PBEsol on HSE06 geometries run on cubic Y2O3 (Ia-3), Cl_O defect, charge 0, spin 1/2, about C1 symmetry, nucleus: Cl with 4 Y at 2.53 to 2.75 Å and 1 O at 2.89 Å, part of the defect, 2.64 Å from the atom with the most spin (remark: the isotropic part lacks core polarization; in a test radical the isotropic part was over 25% off the all-electron value) finished: isotropic ³⁵Cl hyperfine coupling a = 13.8 MHz, axial ³⁵Cl hyperfine coupling b (A∥ = a + 2b) = 0.55 MHz
DD-PBE0 on HSE06 geometries run on monoclinic ZrO2 (P21/c), Cl on O's site next to Y on Zr's site, charge -1, spin 1/2, on the O site with 3 Zr at a mean 2.09 Å, about C1 symmetry, nucleus: Cl with 2 Zr at 2.44 to 2.46 Å, 3 O at 2.62 to 2.75 Å and 1 Y at 2.67 Å, part of the defect, 2.46 Å from the atom with the most spin (remark: the isotropic part lacks core polarization) finished: isotropic ³⁵Cl hyperfine coupling a = -2.44 MHz, axial ³⁵Cl hyperfine coupling b (A∥ = a + 2b) = -0.37 MHz
HSE06 run on alpha-Al2O3, Cl_O-Si_Al associate, charge +1, spin 1/2, about C1 symmetry, nucleus: Cl with 3 Al at 2.12 to 2.23 Å and 1 Si at 2.38 Å, part of the defect, 2.38 Å from the atom with the most spin (remark: this charge is never the stable one; the isotropic part lacks core polarization; in a test radical the isotropic part was over 25% off the all-electron value) finished: isotropic ³⁵Cl hyperfine coupling a = 72.2 MHz, axial ³⁵Cl hyperfine coupling b (A∥ = a + 2b) = 10.9 MHz
r²SCAN on HSE06 geometries run on β-Ga2O3 (C2/m), C_O-Cl_O associate, charge 0, spin 1/2, on the O site with 3 Ga at a mean 1.91 Å and the O site with 4 Ga at a mean 2.01 Å, about Cs symmetry, nucleus: Cl with 3 Ga at 2.21 to 2.49 Å, part of the defect, 2.92 Å from the atom with the most spin (remark: this charge is never the stable one; the isotropic part lacks core polarization; in a test radical the isotropic part was over 25% off the all-electron value) finished: isotropic ³⁵Cl hyperfine coupling a = 1.20 MHz, axial ³⁵Cl hyperfine coupling b (A∥ = a + 2b) = 2.49 MHz